potassium manganese chloride (space group No. 127), (100) face, 10.3 Å film by SCAN+rVV10 (remark: not the ground state) => valence band maximum below the vacuum level 5.90 eV
IrAsTe (space group No. 14), (001) face, 9.3 Å film by DFT (PBEsol) => valence band maximum below the vacuum level 4.70 eV
SrMgBiI (strontium magnesium bismuth iodide) (space group No. 166), nanosheet, 2 layers by rVV10 => valence band maximum below the vacuum level 5.00 eV
Zr2Pd2AlSb (zirconium palladium aluminum antimonide) (space group No. 122), (110) face, 11.0 Å film by HISS+SOC => valence band maximum below the vacuum level 3.96 eV
Ge3C2 (space group No. 44), (110) face, 8.1 Å film by DFT-LDA => valence band maximum below the vacuum level 4.62 eV
BaAg2HfSe4 (barium silver hafnium selenide) (space group No. 23), (001) face, 4.2 Å film by rMS-RPBEl => valence band maximum below the vacuum level 5.52 eV
Pt3TeS2Se3 (space group No. 8), nanosheet, 1 layer by HSE06+D3(BJ) (remark: doubtful) => valence band maximum below the vacuum level 5.84 eV
LiTl2TiCl6 (lithium thallium titanium chloride) (space group No. 148), (10-10) face, 6.0 Å film by hybrid DFT (HSE06) => valence band maximum below the vacuum level 6.11 eV